orthorhombic SrSn2Te3 [No. 26] by r2SCAN+rVV10 (remark: doubtful) → CBM effective mass 0.18 m₀